Computed values

Crystal  Symmetry  Method  Mean electron mass [m_e]
ordered Sn₀.₇₅Si₀.₂₅O₂  #121  r²SCAN  0.22